Calculated properties

We ran r2SCAN on TiCrPd14 (space group P4/mmm) and found that its ΔH_f is -0.23 eV atom⁻¹.
We ran r2SCAN on BaAuSi (space group P213) and found that its g(E_F) is 0.34 per eV per atom.
When SrLa2RhO6 (space group P21/c) is calculated with r2SCAN, the energy separation between the spin-up and spin-down valence band maxima is 0.24 eV and the energy of the other spin channel's band edge above the conduction band minimum is 1.87 eV.
When PdPtSb2 (space group P-3m1) is calculated with r2SCAN, the cell volume per atom is 20.8 Å³/atom.